Formula & Space group & Case & Theory & Remark & Minimum optical phonon frequency ω_min at the Γ point (imaginary modes negative) [cm⁻¹] \\
\hline
C4H6N2Te2Ge & Pmmn & at 2 GPa & rVV10 & doubtful: the cell isn't fully relaxed & 27.80 \\